When NaNbO3 (sodium metaniobate) [R3m, #160] (+2.4% equibiaxial strain in (0001)) is calculated with DFT-r2SCAN, the unit cell dimension a is 5.715 Å, the lattice parameter c is 6.776 Å and the density is 4.259 g/cm³. Measurements on unstrained NaNbO3 (orthorhombic, Pbcm) find a density of 4.55 g/cm³. We ran DFT-PBE on Sn2FeNbO6 [P4/mmm] and found that its N(E) within ~0.2 eV of E_F is 0.245 states/eV per atom, its DOS spin polarization near E_F is -43.23 % and its largest atomic spin magnetic moment is 3.553 μ_B. We ran DFT-PBEsol on Cu2Mn2AsSb [P4mm, #99] and found that its ΔE_f is 0.1 eV atom⁻¹. When Ru2Pd2Si3Ge [Pm, #6] is calculated with PET-OMat-S (machine-learned potential), the lowest optical-branch frequency at the BZ center (negative for an imaginary mode) is 98.02 cm^-1. We ran DFT (LDA) on the copper indium chloride CuInCl4 [P2/m, #10] (remark: doubtful: the gap is so narrow that the bands may be inverted) and found that its average electron effective mass is 0.53 m0. We ran PET-MAD-S 1.6 (machine-learned potential) on B7N4P3 [R3m, #160] and found that its atomic volume is 8 A^3/atom. We ran HSE06@PBE on SnSiO4 [Cmmm, #65] (+6.75% shear deformation between [001] and [010]) and found that its calculated smallest direct gap is 4.132 eV. We ran GW (G0W0@PBE) on Sc2GaN3 [P3m1] (P3m1 order with 17% unlike pairs) and found that its calculated bandgap energy is 3.2 eV.